{"compound": "ordered In0.5Sc0.5N", "space_group": "P-6m2, no. 187", "method": "AM05", "theoretical E_gap [eV]": 0.25}
{"compound": "Ti3W3CN5", "space_group": "P3m1, no. 156", "method": "HSE06", "mean density of states in a window of roughly ±0.4 eV centred on E_F [states/eV per atom]": 0.324}
{"compound": "C12H12N2Te2", "space_group": "P-1, no. 2", "system": "-1.5% uniaxial strain along [001]", "method": "r2SCANh", "theoretical min. direct gap [eV]": 2.143}
{"compound": "Sc2ZrTaN4", "space_group": "P2/m", "system": "+2.25% uniaxial strain along [001]", "method": "PET-OMat-S (machine-learned potential)", "cell volume per atom [Å³/atom]": 11.5}
{"compound": "ScMnGa", "space_group": "P4/nmm, no. 129", "method": "SevenNet-l3i5 (machine-learned potential)", "remark": "without LO-TO splitting", "top zone-centre optical mode [cm-1]": 261}
{"compound": "ordered In0.625Ga0.375Se0.875S0.125", "space_group": "P3m1, no. 156", "method": "r2SCAN-L", "conduction-band effective mass [m0]": 0.19}
{"compound": "Al2Ti2O7", "space_group": "C2/m, no. 12", "method": "HSE06+BSE", "E_B of the lowest-lying direct exciton [eV]": 1.165, "spectral position of the lowest-energy bright exciton [eV]": 3.749, "n_BSE(589 nm)": 2.057}
{"compound": "RuPdNi2B2", "space_group": "Fmm2", "system": "-0.8% biaxial strain in the (010) plane", "method": "SevenNet-0 (machine-learned potential)", "cell volume per atom [Å³/atom]": 10.4}